We ran ωB97M-V/SMD//B3LYP-D4 on HF₂⁻-induced rupture of the Ge–Ge bond in the model germanium cluster Ge(GeH₃)₂(OH)-GeH₃ in water with NH₄⁺ present (explicit solvation by 3 extra waters, 1 molar etchant in preassociated form, direct channel, not via an adduct) (remark: this method missed its lab check; ωB97M-V's barriers for Ge and SiGe are far above those from measured etch rates) and found that its ΔG‡ at 25 °C (maximum rise in G from the reactants or any prior minimum) is 128.1 kJ/mol and its log10(k_Eyring/s⁻¹) per bond at 25 °C with 1 mol/L pre-associated etchant is -9.6.

When one H2 molecule in Zr₂Al₂O₇ in the amorphous state (most favorable site in one cell, center to nearest glass atom 2.08 Å before insertion, shortest contact after insertion 1.94 Å for H–O) is calculated with rev-vdW-DF2 on r²SCAN+rVV10 geometries (remark: not checked against measurements; a learned potential made the glass; for the intact gas, which may also react with the glass), the gas insertion energy E_ins (w.r.t. the free gas, negative for binding) is 0.46 eV.

We ran PBEsol on the band of the In-O stretch of O bonded to Hf and In (one mode per cell) at the reacting site after the step Hf-O-H* + InMe3 → Hf-O-InMe2* + CH4 (earlier: HfCl4 binds at O-H and loses Cl as HCl, then H2O replaces the grafted group's Cl with OH, releasing HCl (three times)) on α-cristobalite SiO₂(101) with a single-silanol density of 4.9 nm⁻² (in-plane cell area of 1.6 nm²) (remark: not checked against measurements; noisy force constants; the product may have lower forms; less sure, as it couples to atoms that were held; rough, from few k-points) and found that its IR intensity per cell summed over both in-plane directions is 120 km/mol.

We ran binary-encounter-Bethe (BEB) theory on G0W0 levels//ωB97X-D3(BJ) on gaseous PH2(OH) (name: hydroxyphosphine) (remark: not checked against measurements) and found that its electron-impact TICS at 12 eV is 0.306 Å², its electron-impact TICS at 15 eV is 0.964 Å², its electron-impact TICS at 20 eV is 2.35 Å², its electron-impact TICS at 30 eV is 4.36 Å², its electron-impact TICS at 50 eV is 5.96 Å² and its electron-impact TICS at 70 eV is 6.29 Å².

We ran optB88-vdW//rev-vdW-DF2 on the reaction CHOH* → HCO* + H* on Ir(100) (remark: not checked against measurements) and found that its energy of reaction with all species adsorbed separately is -0.52 eV.

We ran r²SCAN+rVV10//rev-vdW-DF2 on the surface reaction BH₂N(C(CH₃)(NCH₃))(CH₃)(ads) → BHN(C(CH₃)(NCH₃))(CH₃)(ads) + H(ads) on Ru(101̄1) (remark: not checked against measurements; a lower, chelated state may have been missed) and found that its energy of reaction with all species adsorbed separately is -0.41 eV.

When the decomposition of Si₃H₈* to SiH₃SiH₂* + SiH₃* on Si-terminated NbSi₂(101̄2) with an overlayer of 13.7 Si atoms nm⁻² (in-plane cell area 1.53 nm²) is calculated with r²SCAN+rVV10//rev-vdW-DF2 (remark: not checked against measurements; the layer has a lower arrangement that the search missed), the energy of reaction with all species adsorbed separately is -1.26 eV.

When Si3Ge (P-4m2) with Mn on 2.08% of the Si sites (7.5×10²⁰ cm⁻³) (ordered alloy, periodic array of neutral dopants, site beside 2 Si and 2 Ge, at the undoped r2SCAN lattice, site symmetry mm2, no spin-orbit coupling) is calculated with HSE06 on r²SCAN geometries (remark: not checked against measurements; another form is close in energy, and other methods may prefer it; its carriers are neither clearly free nor bound; the valence band edge is ill-defined), the theoretical second-lowest majority-spin impurity band in the forbidden gap, mean energy relative to the valence band edge is 0.52 eV, the theoretical lowest energy of the second-lowest majority-spin impurity band in the forbidden gap, measured from the valence-band maximum is 0.32 eV, the theoretical top of the second-lowest in-gap impurity band (majority spin) vs. VBM is 0.76 eV, the occupation of the second-lowest majority-spin in-gap impurity band is 3 %, the Mn weight of the second-lowest majority-spin in-gap impurity band is 17 % and the percentage of the second-lowest-energy majority-spin dopant-induced gap band residing on atoms next to manganese is 31 %.

We ran optB86b-vdW on r²SCAN geometries on Ni impurity in hexagonal NbN (P6̄m2, hexagonal) (element-rich limits at μi = μi(pure element) or where a vacancy formation energy reaches zero, other compounds neglected) (remark: not checked against measurements) and found that its equilibrium Ea for interstitial diffusion from the ground-state site, Nb-rich is 6.12 eV and its equilibrium Ea for interstitial diffusion from the ground-state site, N-rich is 8.79 eV.

When gaseous Rh(hfac)(NH2)2(CO)2 (hfac: hexafluoroacetylacetonate) is calculated with ωB97X-D3(BJ) (remark: a species has a lower, rearranged form), the net dipole moment is 2.60 D.

When gaseous SnCl3(NSi2H6) (name: trichloro(disilylamido)tin) is calculated with G0W0@ωB97X-D3(BJ)//ωB97X-D3(BJ) (remark: not checked against measurements), the vertical ionization energy from occupied level 8 (counted from the HOMO, degenerate levels as one) is 14.3 eV, the vertical ionization energy from occupied level 9 (counted from the HOMO, degenerate levels as one) is 14.6 eV, the vertical ionization energy from occupied level 10 (counted from the HOMO, degenerate levels as one) is 16.9 eV, the vertical ionization energy from occupied level 11 (counted from the HOMO, degenerate levels as one) is 18.1 eV, the vertical ionization energy from occupied level 12 (counted from the HOMO, degenerate levels as one) is 18.9 eV and the vertical ionization energy from occupied level 13 (counted from the HOMO, degenerate levels as one) is 25.2 eV.

We ran HSE06-D3(BJ)//r²SCAN+rVV10 on the etch step (*GeH)(*Si)2SiH + H2O2(g) → (*Si)2SiH(OH) + *GeH(OH) (H2O2 breaking the Si-Ge dimer bond) on dimerized Si₀.₅Ge₀.₅(100)-(2×1) with all dimer atoms singly capped by hydrogen (Si site with initial bond lengths Si–H 1.49 Å, Si–Si 2.35 and 2.36 Å, Si–Ge 2.46 Å, cleavage of the 2.46 Å bond, 1.22 nm² surface cell) (remark: its k-points omit Γ, so the gap may be too wide; one random arrangement of the alloy) and found that its theoretical thin-slab bandgap (before the etch step, surface states included) is 2.07 eV, its E_HOMO − E_vac of the slab before reaction is -5.26 eV, its vacuum-aligned LUMO level of the starting slab is -3.19 eV, its theoretical HOMO–LUMO gap of the thin slab after the step (including surface states, any gaseous product removed) is 2.11 eV, its highest occupied eigenvalue of the reacted slab, referenced to the vacuum level, with no gas-phase products present is -5.29 eV and its slab LUMO energy vs. vacuum after reaction, with any gas-phase product removed is -3.18 eV.

When a free-standing (101) film of 6 cation layers cut from tetragonal (P42/nmc) ZrO2 (indexed on a 3.6 × 3.6 × 5.2 Å cell, bare, doped with 1 Hf for Zr per 45 Å² cell, dopants in the middle layers) is calculated with r²SCAN+rVV10 (remark: not checked against measurements; the k-mesh can miss a band edge), the VBM depth below the mean vacuum level of the two faces is 7.14 eV, the electron affinity averaged over both surfaces is 2.91 eV and the theoretical band gap (counting any surface states) is 4.23 eV.

We ran r2SCAN on Sn on Ti's site in amorphous Ti47N33O20 (mean over sites) (remark: not checked against measurements; a learned potential made the glass) and found that its substitutional formation energy referenced to bulk Sn and bulk Ti is 5.50 eV.

We ran PBEsol on a single Cu adatom at an A step (with a square microfacet) of Zn(0001) (remark: the adatom is metastable, as it's lower once it enters or rearranges the surface) and found that its E_step − E_terrace (adatom at the lower step edge) is -1.120 eV.

We ran HISS on interstitial O near the interface of Al2O3 on GaN(0001) (3.8 Å into the amorphous Al2O3 from interface 1, the Ga face, (0001), of GaN against Al2O3, bonded to 2 Al + 1 O at charge 0, bonded to 3 Al at charge -2) (remark: one site in one model; a metastable level in HSE06; the same calculation in HSE06 missed its lab check) and found that its energy of the 0/-1 transition level relative to the valence-band edge of GaN is 1.76 eV and its energy of the -1/-2 transition level relative to the valence-band edge of GaN is 0.81 eV.

We ran HSE06 on r²SCAN geometries on a Zn atom (bonded to 4 O; 3.24 Å from the defect) at interstitial H (charge -1; as a hydroxyl; nearest metals Zn at 2.2 Å, Zn at 2.5 Å, Ga at 2.7 Å, Ga at 2.8 Å and Ga at 3.0 Å) in amorphous Ga-Zn-O with Ga:Zn = 1:1 (remark: such values missed their lab check; a learned potential made the glass; metals trap two of the electrons) and found that its ⁶⁷Zn quadrupolar coupling constant C_Q is 22.3 MHz.

When a bilayer of GaSe-type In2SeTe (Se-In-In-Te from the bottom) in AbbA AbbA stacking (sites lettered from the bottom, anions in capitals) is calculated with rev-vdW-DF2 (remark: not checked against measurements; sensitive to the choice of valence shells), the energy referenced to the AbbA BccB configuration is 101.80 meV per unit cell and the vertical distance between the nearest atomic planes of adjacent layers is 3.941 Å.

When the etch step (*Ge)3GeBr + Cl2(g) → (*Ge)2GeBrCl + *GeCl (Cl2 breaking the Ge-Ge back bond) on Ge(111), with one Br on each top Ge atom (1.25 nm² cell) is calculated with r²SCAN+rVV10 (remark: not checked against measurements; other bonds change too), the reaction energy ΔEr from the isolated reactants to the product is -0.14 eV.

We ran r²SCAN on HSE06 geometries on a complex of O substituting for P and N substituting for P in cubic InP (F4̄3m, cubic) (charge 0, spin 1/2, about Cs symmetry, nucleus: P with 4 In at 2.56 Å, 6.55 Å from the atom with the most spin, mean of 2 alike) (remark: the isotropic part lacks core polarization) and found that its isotropic ³¹P hyperfine coupling constant is 38.8 MHz and its dipolar ³¹P hyperfine coupling T (A∥ = A_iso + 2T) is 3.96 MHz.

We ran r²SCAN+rVV10 on an O3≡Ge• dangling bond near the GeO₂/Ge(001) interface (3.7 Å into the amorphous GeO2 from interface 2, total charge 0, reaction: Ge• + HF → Ge-F + H) (remark: one path at one site in one model; not checked against measurements) and found that its forward barrier height is 1.67 eV, its reverse energy barrier is 0.38 eV and its energy change of the reaction (products minus reactants) is 1.29 eV.

When an In atom (bonded to 5 O and 1 H; to 5 O without the defect; 2.38 Å from the defect) at interstitial H (charge -1; as H on metal; nearest metals Ga at 1.8 Å, In at 2.1 Å, In at 2.4 Å, In at 3.3 Å and Ga at 3.5 Å) in amorphous In-Ga-O with In:Ga = 1:2 is calculated with LAK on r²SCAN geometries (remark: such values missed their lab check, which had only other elements; a learned potential made the glass; usually not the lowest form at this charge; includes a lasting rearrangement of the glass), the nuclear quadrupole interaction constant C_Q(¹¹⁵In) is -234 MHz.

We ran r2SCAN on a complex of C substituting for Si and Al substituting for Si in beta-Si₃N₄ (net spin moment: 1 μB for charge 0, 0 μB for charge -1, metastable defect configuration for charge -1) (remark: such barriers missed their lab check, and real ones can be far lower) and found that its non-radiative hole-capture barrier by Marcus theory, starting from charge state -1 is 0.03 eV.

We ran r²SCAN+rVV10 on 3-atom Pd cluster on clean Si(100), p(2×2) asymmetric-dimer reconstruction (most stable cluster geometry obtained, surface reaction not included) (remark: this method missed its lab check; rests on an intact structure that is metastable against reacting with the surface; the flat form isn't level) and found that its per-atom atomisation energy of the adsorbed cluster into gas-phase atoms, leaving the clean slab is 4.44 eV.